Simulation summary

crystal & symmetry & case & method & remark & result \\
\hline
YScO$_3$ & P6$_3$/mmc, #194 & - & BLYP & - & volume 14 Å3/atom \\
TiVW & P3m1, #156 & - & r2SCAN & - & volume 15 Å3/atom \\
Lu$_2$O$_2$Se & P$\bar{3}$m1, #164 & - & PBEsol & - & volume 16 Å3/atom \\
SnSi2 & I-4m2 & +1% biaxial strain in the (001) plane & LMBJ & - & theoretical VBM–CBM gap 0.8 eV \\
TiNb$_2$N$_3$ & Cm, #8 & - & BEEF-vdW & - & volume 11 Å3/atom \\
ordered TaW$_{0.5}$Mo$_{1.5}$ & Amm2, #38 & - & r2SCAN & - & λ 0.260; electron mean free path (EMFP) at 300 K 17.66 nm \\
PbSi5C6 & Pmm2 & - & HISS & - & v$_t$ (polycrystal) 5.896 km/s; Debye temperature from elastic wave velocities 865.9 K \\
Pt$_3$Ag$_2$Cu & P$\bar{3}$m1, #164 & - & r2SCAN & - & lowest Γ-point phonon frequency excluding acoustic modes (imaginary reported as negative) 32.22 1/cm \\
Li2TaNbO6 & P1 & - & LDA & doubtful & electron band mass 3.11 m_0 \\
H$_2$HgNCl & Pmma, #51 & - & SCAN+rVV10 & - & theoretical direct gap E$_g$,dir 2.915 eV \\
TaAsO & P2$_1$/c, #14 & - & r2SCAN & - & average distance from the As site to its 4 nearest neighbors 2.691 angstrom \\
TaZnAg & P4/nmm, #129 & - & r2SCAN-L & - & volume 17 Å3/atom \\
Ta$_3$Cr & P4/mmm, #123 & +2% biaxial (100) strain at constant perpendicular cell length & PET-OMat-S (machine-learned potential) & - & lowest Γ-point phonon frequency excluding acoustic modes (imaginary reported as negative) 84.75 1/cm \\
K$_5$AuCl$_4$ & C2/m, #12 & - & r2SCAN & - & a-axis length 14.98 angstrom; cell length b 4.481 angstrom; unit-cell edge length c 11.07 angstrom; ρ$_{calc}$ 2.747 g/cm^3; average nearest-neighbour interatomic distance 3.143 angstrom; conventional-cell β 119.7 degrees \\
Ta2WCN2 & Pm & on the lattice of Ta2NbCN2 & PBEsol & - & λ 0.182; electron mean free path (EMFP) at 300 K 17.86 nm \\
V$_2$SiSb$_3$ & P$\bar{4}$m2, #115 & - & r2SCAN & - & ρ$_{calc}$ 7.407 g/cm^3; average nearest-neighbour interatomic distance 2.744 angstrom; a-axis length 3.771 angstrom; unit-cell edge length c 7.807 angstrom; average distance from the V site to its 9 nearest neighbors 2.795 angstrom \\